TM run on Mg5AgZn2 [Fmmm], neutral Mg vacancy (14-fold site), 32-atom cell finished: density of states within about 0.4 eV of the Fermi level = 0.332 states/eV per atom
HSE06 run on Zr4In2N [I41/amd] (remark: doubtful: it includes the strain energy of another functional's geometry) finished: formation energy = -0.80 eV/atom
r²SCAN run on NbCu2Al [P4/mmm] finished: density of states within about 0.4 eV of the Fermi level = 0.516 states/eV per atom
TM run on Pd3In [Pm-3m], cobalt atom occupying an indium lattice site, site fraction 1/8 (remark: doubtful: it includes the strain energy of another functional's geometry) finished: substitution energy = 2.90 eV
PBEsol run on FePd2Zn, (110) thin film, thickness of about 8 Å, with substitution of the outermost Zn by Ag finished: work function = 4.76 eV
r²SCAN run on Ag4ZnIn2(001) surface [C2/m], film thickness 14.6 Å finished: mean distance to the nearest neighbour = 2.748 Å, distance between the film's outermost nuclei = 12.32 Å, shortest distance between two atoms = 2.673 Å
PBEsol run on Ba3Ga2, (110) thin film, thickness of about 12 Å, with substitution of the outermost Ba by Eu finished: mean distance to the nearest neighbour = 3.023 Å, height between the outermost atoms = 9.861 Å, distance from a replaced site to the nearest atom of the rest of the film = 3.138 Å
OFR2 run on SrCa2Zn2 [I4/mmm], Ni substituting for Zn, 10% Ni finished: density of states within about 0.4 eV of the Fermi level = 0.896 states/eV per atom
PBEsol run on AlGa2PAs2 [C2/m] finished: volume = 17.8 Å³/atom
SCAN run on rock-salt cadmium telluride [Fm-3m] finished: density of states within about 0.4 eV of the Fermi level = 0.473 states/eV per atom
PBEsol run on FeCoZn, (110) thin film, thickness of about 10 Å, with substitution of the outermost Co by Ni finished: work function = 4.92 eV
HISS+SOC run on CaYPt2(110) surface [P4/mmm], film thickness 9.8 Å finished: work function = 3.22 eV
HSE06 run on LiLa2FeO6 [R-3], fluorine atom occupying an oxygen lattice site, site fraction 1/24 (remark: not the ground state) finished: theoretical gap between filled and empty levels = 1.818 eV, net spin moment of the cell = 11 μB, largest spin moment on one atom = 2.746 μB
r2SCAN+SOC run on Sn5Ge9 [Imm2] finished: density of states within about 0.4 eV of the Fermi level = 0.068 states/eV per atom
r2SCAN+rVV10 run on Zr2Ni2Sn [P42/mnm], neutral nickel vacancy, 40 atoms per supercell finished: density of states within about 0.4 eV of the Fermi level = 0.528 states/eV per atom
r2SCAN+D3(BJ)-ATM run on CaZrV2O8(100) surface [I-4m2], film thickness 10.5 Å finished: theoretical smallest direct gap = 2.964 eV